Computed values

We ran MACE-MPA-0 (machine-learned potential) on Sr₂MgIn₃ in #8 (remark: without LO-TO splitting) and found that its highest phonon wavenumber at q = 0 (without LO–TO splitting) is 205 1/cm. When ordered Cd₀.₆Zn₀.₄Te in #44 is calculated with r2SCAN (remark: without LO-TO splitting), the highest phonon wavenumber at q = 0 (without LO–TO splitting) is 177 1/cm. When BeZn3Te4 in P-43m is calculated with r2SCAN, the average volume per atom is 27.0 Å³ per atom. We ran LDA on ZrNiGe₂ in #129 and found that its electronic density of states near the Fermi level (within about 0.2 eV) is 0.612 states/eV per atom. We ran r2SCAN on ordered ZnS₀.₈Te₀.₂ in #156 ([11̄00] axis strained uniaxially by -3%) (remark: without LO-TO splitting) and found that its highest phonon wavenumber at q = 0 (without LO–TO splitting) is 343 1/cm. We ran PBEsol on Ag₈CuNi in #65 (under biaxial strain of -1.5% in the (001) plane) and found that its lowest Γ-point phonon frequency excluding acoustic modes (imaginary reported as negative) is 73.69 1/cm. When HfSe₂ in #166 (1 GPa) is calculated with rev-vdW-DF2, the average volume per atom is 24.8 Å³ per atom. We ran PBEsol on HfZr3O8 in I-42m and found that its formation energy from the elements is -3.50 eV per atom. We ran r2SCAN on W₂Co₃Cu in #166 (remark: doubtful: the cells may be in different spin or electronic states, so their differences needn't come from the stated change) and found that its formation energy from the elements is 0.13 eV per atom. When W in Pm-3n (-0.75% biaxial strain in the (001) plane) is calculated with GFN1-xTB (tight binding), the lowest Γ-point phonon frequency excluding acoustic modes (imaginary reported as negative) is 43.47 1/cm. We ran HSE06 on NaCaLuH₆ in #174 (2.5 GPa) and found that its theoretical band gap is 4.24 eV. We ran HSE06 on BaCaMo4O8 in Amm2 (+2.4% uniaxial strain along [001]) and found that its average volume per atom is 11.8 Å³ per atom. We ran r2SCAN on Ba2SrPbPt2O6 in Cm (+1.6% biaxial strain in the (010) plane) and found that its total energy per atom referenced to zero strain is 4.746 meV per atom and its avg. in-plane stress (+ = tension) is 2.737 GPa. We ran r2SCAN on ordered Cs₀.₅Rb₀.₅MgCl₃ in #225 (remark: doubtful) and found that its harmonic average of the effective mass of holes over crystal directions is 1.319 m_0. We ran PET-OMat-S (machine-learned potential) on AgZn₂ in #164 and found that its elastic stiffness c44 is 9.67 GPa, its Hill-averaged Poisson ratio is 0.430, its polycrystalline longitudinal elastic wave velocity v_l is 3.322 km s⁻¹, its shear sound speed (polycrystalline) is 1.165 km s⁻¹ and its Debye temperature Θ_D from the average sound velocity is 156.2 K. When Rb₄CdP₂ in #166 is calculated with r2SCAN, the average volume per atom is 40.6 Å³ per atom.